First-principles data

r2SCAN+rVV10 predicts that CoCp(CO)2 adsorbed on bare α-quartz SiO2(0001), closed by siloxane bridges (undissociated, 0.70 molecules/nm²) has a closest-contact distance between adsorbate Co and surface Si atoms not bonded to each other of 3.98 Å, a largest change in Co–C bond distance upon adsorption of 0.028 Å and a largest Δd(C-C) on adsorption of 0.019 Å.